Computed values

compound & case & functional & remark & ΔBE(Ge 2p) vs. the interior average of defect-free Si0.5Ge0.5 [eV] & initial-state contribution to the Ge 2p core-level shift relative to the mean line position inside defect-free Si0.5Ge0.5 [eV] & total Ge 2p BE shift minus its initial-state part (ref. mean line inside defect-free Si0.5Ge0.5) [eV] \\
\hline
pseudomorphic Si0.5Ge0.5 on Si(001) & Ge atom (bonded to 1 Si at 2.40 Å and 2 Ge at 2.44 to 2.58 Å; 2.1 Å from the defect's centre; 6.4 Å into the Si0.5Ge0.5 from the interface) at a Si vacancy (charge 0; 4.9 Å into the Si0.5Ge0.5 from the interface) in a stack & PBEsol ΔSCF on HSE06 geometries & atoms' shifts narrowly missed their lab check; one small model of the interface & -0.21 & 0.04 & -0.25 \\